Simulation summary

We ran SCAN on spinel CuRh2S4 (space group Fd-3m, #227) (remark: doubtful: it includes the strain energy of another functional's geometry) and found that its formation enthalpy is -0.59 eV per atom.

When CaMgV2P4 (space group P4/mmm) is calculated with DFT (PBEsol) (remark: doubtful: it includes the strain energy of another functional's geometry), the formation enthalpy is -0.38 eV per atom.

When GeSi4C5 (space group R3m, #160) is calculated with DFT (LDA) (remark: doubtful: it includes the strain energy of another functional's geometry), the formation enthalpy is 0.48 eV per atom.

We ran DFT (r2SCAN) on the Fe-Co-Pt compound FeCo2Pt (space group Pmmm, #47) (remark: doubtful: it includes the strain energy of another functional's geometry) and found that its formation enthalpy is -0.08 eV per atom.

When Hf5ZrC2N4 (space group P-3m1, #164) is calculated with MACE-MPA-0 (machine-learned potential), the formation enthalpy is -1.55 eV per atom.

We ran DFT (r2SCAN) on the lead strontium hafnium oxide PbSrHf2O6 (space group Pmm2, #25) (remark: doubtful: it includes the strain energy of another functional's geometry) and found that its formation enthalpy is -3.30 eV per atom.

When the Nb-Mo compound NbMo (space group R-3m, #166) is calculated with LAK (remark: doubtful: it includes the strain energy of another functional's geometry), the formation enthalpy is 0.36 eV per atom.

We ran DFT (LDA) on Sn4SSe3 (space group Pm, #6) (remark: doubtful: it includes the strain energy of another functional's geometry) and found that its formation enthalpy is -0.44 eV per atom.

We ran DFT (PBEsol) on GaAlAsSb (space group R3m, #160) and found that its formation enthalpy is -0.23 eV per atom.

When Sn2OF5 (space group C2/m, #12) is calculated with DFT (LDA), the formation enthalpy is -2.48 eV per atom.

When the platinum palladium nickel germanide PtPd2NiGe4 (space group Pm, #6) is calculated with PET-OMat-S (machine-learned potential), the formation enthalpy is -0.41 eV per atom.

We ran r2SCAN+rVV10 on the scandium vanadium cobalt hydride ScV2CoH6 (space group Amm2, #38) (remark: doubtful: it includes the strain energy of another functional's geometry) and found that its formation enthalpy is -0.19 eV per atom.